Calculated properties

Formula  System  Functional  Remark  Energy cost of releasing the etch product from the surface into the gas phase [eV]
HfF4(-111) surface  reaction Hf(acac)2* + 2 F* → Hf vacancy + HfF2(acac)2(g) at a top Hf atom (originally bonded to 6 F), 1.78 nm² surface cell  r2SCAN+rVV10  not checked against measurements  3.72
NiCl2(10-14) with one added NiCl2 unit  reaction Ni(NMe3)2* + 2 Cl* → NiCl2(NMe3)2(g) at the added Ni atom (originally bonded to 4 Cl), 1.44 nm² cell  ωB97M-V//r2SCAN+rVV10  not checked against measurements  1.71
MgF2(110) surface  reaction Mg(N2H4)* + 2 F* → Mg vacancy + MgF2(N2H4)(g) at a top Mg atom (originally bonded to 5 F), 1.58 nm² surface cell  ωB97M-V//r2SCAN+rVV10  not checked against measurements  6.71
fluorinated m-ZrO2(-111), F areal density 18.0 × 10¹⁴ cm⁻²  reaction Zr(THF)2* + 4 F* → Zr vacancy + ZrF4(THF)2(g) at a top Zr atom (originally bonded to 6 F; already out on the surface, 6.4 Å from its lattice site), reconstructed surface, 1.33 nm² cell  ωB97M-V//r2SCAN+rVV10  not checked against measurements; the last uptake includes an O atom's return to its site; the surface has many rebuilt forms, and lower ones may exist; the surface is metastable, as it has a lower form  4.00
surface-fluorinated α-Al2O3(0001), 10.2 F nm⁻²  reaction Al(NMe3)2* + 3 F* → Al vacancy + AlF3(NMe3)2(g) at a top Al atom (originally bonded to 3 F and 3 O), reconstructed surface, 1.37 nm² cell  rev-vdW-DF2//r2SCAN+rVV10  not checked against measurements; a state may be metastable; the surface has many rebuilt forms, and lower ones may exist  3.21
β-phase ZrF4(100) with a single added ZrF4 unit  reaction Zr(tfac)2* + 2 F* → ZrF2(tfac)2(g) (tfac = trifluoroacetylacetonate) at the added Zr atom (originally bonded to 6 F), 1.54 nm² surface cell  ωB97M-V//r2SCAN+rVV10  not checked against measurements  2.80
ZnF2(101) surface  reaction Zn(hfac)2* → Zn vacancy + Zn(hfac)2(g) at a top Zn atom (originally bonded to 5 F), 1.32 nm² surface cell  HSE06-D3(BJ)//r2SCAN+rVV10  not checked against measurements; a state may be metastable; a structure isn't fully relaxed  2.78
CrF3(01-12) at its fivefold site  reaction CrCl2* + F* → Cr vacancy + CrFCl2(g) at a top Cr atom (originally bonded to 5 F), 1.27 nm² surface cell  rev-vdW-DF2//r2SCAN+rVV10  not checked against measurements; a state may be metastable; includes a rearrangement of the surface; its electronic state is in doubt  4.62
(11-20) face of alpha-AlF3  reaction Al(py)2* + 3 F* → Al vacancy + AlF3(py)2(g) (py = pyridine) at a top Al atom (originally bonded to 5 F), 1.39 nm² surface cell  rev-vdW-DF2//r2SCAN+rVV10  not checked against measurements; a state may be metastable  4.13
BaF2(111) surface  reaction Ba(C2H5)* + F* → Ba vacancy + BaF(C2H5)(g) at a top Ba atom (originally bonded to 7 F), 1.48 nm² surface cell  ωB97M-V//r2SCAN+rVV10  not checked against measurements  5.92
CdF2(111) surface  reaction Cd(HCOO)* + F* → Cd vacancy + CdF(HCOO)(g) at a top Cd atom (originally bonded to 7 F), 1.50 nm² surface cell  rev-vdW-DF2//r2SCAN+rVV10  not checked against measurements; a state may be metastable  3.69
chlorinated m-HfO2(-111) with 9.2 Cl/nm²  reaction Hf(CH3COO)3* + Cl* → Hf vacancy + HfCl(CH3COO)3(g) at a top Hf atom (originally bonded to 4 O and 3 Cl), 1.31 nm² surface cell  HSE06-D3(BJ)//r2SCAN+rVV10  not checked against measurements; includes the strain of a crowded layer; may include a rearrangement of the surface  3.67
NiF2(110) surface  reaction Ni(HCOO)2* → Ni vacancy + Ni(HCOO)2(g) at a top Ni atom (originally bonded to 5 F), 1.20 nm² surface cell  rev-vdW-DF2//r2SCAN+rVV10  not checked against measurements; another spin state is close in energy  4.68
HfF4(100) surface  reaction Hf(OH)* + 3 F* → Hf vacancy + HfF3(OH)(g) at a top Hf atom (originally bonded to 6 F), 1.52 nm² surface cell  rev-vdW-DF2//r2SCAN+rVV10  not checked against measurements  2.99
fluorinated β-phase Ga2O3(010) with 11.6 F per square nanometre  reaction Ga(CF3COO)3* → Ga vacancy + Ga(CF3COO)3(g) at a top Ga atom (originally bonded to 3 F and 2 O), 1.37 nm² surface cell  rev-vdW-DF2//r2SCAN+rVV10  not checked against measurements; a state may be metastable; the surface is metastable, as it has a lower form  4.29
SnF4(001) surface  reaction Sn(HCOO)3* + F* → Sn vacancy + SnF(HCOO)3(g) at a top Sn atom (originally bonded to 6 F), 1.65 nm² surface cell  r2SCAN+rVV10  not checked against measurements  3.81